Calculated properties

* cubic perovskite CsPbBr3: r²SCAN cell length a 5.935 Å, ρ_calc 4.604 g cm⁻³, average nearest-neighbor distance ⟨dNN⟩ 3.214 Å, average distance between Br and its 2 nearest neighbours 2.968 Å; vs experiment: a = 5.874 Å (cubic perovskite); CsPbBr3 (orthorhombic, Pnma): density 4.87 g/cm³ (300 K)
* TiSnS3Se [P3m1], Vac_S^{0} defect (site 1 of 3), 24-atom cell: PBE+D3(BJ) average outward movement of the atoms coordinating the defect site 0.285 Å, maximum atomic displacement in the host lattice 0.290 Å
* Cd2Hg2SeTe3 [P3m1]: Stillinger-Weber (force field) V/N 32 Å^3/atom
* In9Ga3Se9Te2S [P31m]: MACE-MPA-0+D3(BJ) (machine-learned potential) ΔEf -0.5 eV atom⁻¹
* InGaNAs [P3m1]: LDA density of states N(E) averaged over approximately EF ± 0.2 eV 0.115 states/eV per atom
* GeBrI [P3m1], neutral I-on-Ge antisite, 27-atom cell, from the pure elements: r²SCAN (remark: doubtful: it includes the strain energy of another functional's geometry) formation enthalpy 2.4 eV
* MgCdCo4O8 [F-43m]: PET-OMat-S (machine-learned potential) bulk modulus 185 GPa
* FeB-type HfSi [Pnma], (100) surface, 3.4 Å film: PBEsol E_surf 2.6 J/m^2
* CuO [P42/mmc]: AM05 density of states N(E) averaged over approximately EF ± 0.2 eV 0.563 states/eV per atom, mean Fermi velocity ⟨vF⟩ 2.939 10⁵ m/s
* TiNbAlC [P-6m2]: r²SCAN density of states N(E) averaged over approximately EF ± 0.4 eV 0.326 states/eV per atom
* HfTiGe2O8 [Immm], Vac_Ge^{0} defect, 36-atom cell, from the pure elements: MACE-MPA-0 (machine-learned potential) formation enthalpy 10.0 eV
* GeSi2 [C2/m], (001) surface, 3.8 Å film, hydrogen-capped: PBE E_surf with the bulk solid and H2 molecules as reference states 0.173 J/m^2
* Cd2STe [R3m]: PBEsol computed E_LUMO − E_HOMO 0.021 eV
* HgZn3S2Te2 [P3m1], Sb_Te defect (site 1 of 4), 1 in 12: PBEsol cell length a 4.116 Å, unit-cell parameter c 27.26 Å, mean distance between the dopant and its 4 nearest neighbours 2.572 Å, volume change per atom -0.345 %
* K5Ba2Sb3 [I4/mmm]: PBEsol Hill shear modulus 8.37 GPa, VRH-averaged elastic modulus E 21.29 GPa, C11 27.93 GPa, C12 11.00 GPa, C13 10.08 GPa, C33 22.89 GPa
* (11-20) In2GaAlN4 surface [P3m1], 8.4 Å film: PBE average nearest-neighbor distance ⟨dNN⟩ 1.954 Å, slab thickness d between the centres of the outermost atoms 7.148 Å, shortest nearest-neighbor distance 1.814 Å